YCo₂In in Pmma, (001) surface plane, 7.1 Å thick film; PBEsol; density of electronic states g(E) within roughly 0.2 eV on either side of the Fermi level 1.345 states/eV per atom; spin polarization near the Fermi level -44.53 %; largest local spin magnetic moment μ_spin 1.320 μB
Pd₅Ag₄Zn in P4/mmm; HSE06; density of electronic states g(E) within roughly 0.2 eV on either side of the Fermi level 0.260 states/eV per atom
La₂CoAg in P2₁/m, (010) surface plane, 11.1 Å thick film; HSE06; density of electronic states g(E) within roughly 0.2 eV on either side of the Fermi level 0.673 states/eV per atom
Sc3SiN in P4/mbm; HSE06; density of electronic states g(E) within roughly 0.2 eV on either side of the Fermi level 0.711 states/eV per atom
Mg3ZnAl in C2/m, (110) surface, 12.5 Å film; r2SCAN; density of electronic states g(E) within roughly 0.2 eV on either side of the Fermi level 0.401 states/eV per atom
Mg₂ZrRh in P4mm; PBEsol; density of electronic states g(E) within roughly 0.2 eV on either side of the Fermi level 0.846 states/eV per atom; average v_F 2.356 10⁵ m/s; arithmetic mean of the Voigt and Reuss shear moduli 34.62 GPa; Young's modulus E in the Hill approximation 88.71 GPa; c11 112.5 GPa; c12 36.21 GPa
ZrMnGe in Pnma, (010) surface plane, 3.7 Å thick film; r2SCAN; density of electronic states g(E) within roughly 0.2 eV on either side of the Fermi level 0.557 states/eV per atom; spin polarization near the Fermi level -49.11 %; largest local spin magnetic moment μ_spin 3.775 μB
Po in R-3m, (0001) surface, 12.6 Å film; r2SCAN (remark: doubtful); density of electronic states g(E) within roughly 0.2 eV on either side of the Fermi level 0.999 states/eV per atom
CaPtGeSi₂ in I4mm, (100) surface plane, 12.8 Å thick film; r2SCAN; density of electronic states g(E) within roughly 0.2 eV on either side of the Fermi level 0.323 states/eV per atom
Mg₃ZnAl₃ in P6₃/m, (101̄1) surface plane, 7.7 Å thick film; r2SCAN; density of electronic states g(E) within roughly 0.2 eV on either side of the Fermi level 0.386 states/eV per atom
ZrTi₂Nb₂N₅ in I4mm; r2SCAN+D3(BJ); density of electronic states g(E) within roughly 0.2 eV on either side of the Fermi level 0.393 states/eV per atom
Au3Ag4 in Immm, (010) surface, 8.2 Å film; PBEsol; density of electronic states g(E) within roughly 0.2 eV on either side of the Fermi level 0.307 states/eV per atom